Simulation summary

1. C7H8N4O in P2_1, monoclinic: LDA orientationally averaged effective hole mass (harmonic average) 2.748 m_0
2. Pb3CdSSe3 in Imm2, orthorhombic: rVV10 orientationally averaged effective hole mass (harmonic average) 0.236 m_0
3. ScVB2O6 in R-3: r2SCAN (remark: doubtful) orientationally averaged effective hole mass (harmonic average) 4.362 m_0
4. LaSH in P-6m2, hexagonal, P = 9 GPa: WC orientationally averaged effective hole mass (harmonic average) 0.398 m_0
5. Ga4AlP5 in R3m, rhombohedral, +2.4% biaxial strain parallel to (0001), zero out-of-plane strain: LDA orientationally averaged effective hole mass (harmonic average) 0.203 m_0
6. Mg2TeO5 in Cmcm, orthorhombic: r2SCAN orientationally averaged effective hole mass (harmonic average) 2.337 m_0, median energy of optical excitations 10.42 eV
7. C2I4O2Pt2 in C2/c, monoclinic, P = 4 GPa: r²SCAN+rVV10 orientationally averaged effective hole mass (harmonic average) 1.435 m_0
8. In2AlN3 in Cm, monoclinic: PBEsol orientationally averaged effective hole mass (harmonic average) 0.255 m_0
9. FeNb2S6 in Cm, +1.6% uniaxial strain along [010]: r²SCAN+D3(BJ) (remark: doubtful) orientationally averaged effective hole mass (harmonic average) 2.178 m_0
10. C12H4P2Se2 in P-1, triclinic: rVV10 orientationally averaged effective hole mass (harmonic average) 1.668 m_0
11. LiScPb2O6 in R3: PBEsol (remark: doubtful) orientationally averaged effective hole mass (harmonic average) 3.275 m_0
12. MgSnC2N4 in R-3m, rhombohedral: r2SCAN orientationally averaged effective hole mass (harmonic average) 3.545 m_0, Voigt–Reuss–Hill shear modulus 19.56 GPa, Young's modulus E in the Hill approximation 54.18 GPa, elastic tensor component C11 82.80 GPa, elastic tensor component C12 49.64 GPa
13. CaNaAuGeS4 in C2, monoclinic, biaxial ε∥ = -3%, (010) plane: PBEsol orientationally averaged effective hole mass (harmonic average) 0.804 m_0, energy difference ΔE with respect to the unstrained lattice 11.35 meV/atom, average in-plane stress (tensile positive) -2.604 GPa
14. Cu2NbVO6 in R3, rhombohedral, -4.5% [0001] uniaxial strain: EV93 (remark: doubtful) orientationally averaged effective hole mass (harmonic average) 3.046 m_0
15. CuFeBr2I2 in P1, triclinic, biaxial ε∥ = -1%, (010) plane: r2SCAN (remark: doubtful) orientationally averaged effective hole mass (harmonic average) 1.833 m_0
16. SrTa2O6 in P-31m, trigonal, +2.4% biaxial strain parallel to (10-10), zero out-of-plane strain: r2SCAN (remark: doubtful) orientationally averaged effective hole mass (harmonic average) 4.371 m_0